Computed values

Formula & Symmetry & Functional & Theoretical density [g/cm³] & E_hull (compound itself excluded from the hull) [meV per atom] & experimental value \\
\hline
PbPtF6 & R-3 & optB86b-vdW & 8.08 & -132 & PbPtF6 (BaGeF6 type, R-3m): density = 7.98 g/cm³ (powder) \\